## a free-standing (010) film of 10 cation layers cut from β (C2/m) Ga2O3, indexed on a 12.2 × 3.0 × 5.8 Å cell, with 2 H2O taken up on each face per 69 Å² cell
r²SCAN+rVV10 results
remark: not checked against measurements; sensitive to the arrangement of H
ECN of cation layer 7 from the higher-vacuum-level face: 4.9
ECN of cation layer 8 from the higher-vacuum-level face: 4.8
ECN of cation layer 9 from the higher-vacuum-level face: 4.9
ECN of cation layer 10 from the higher-vacuum-level face: 3.9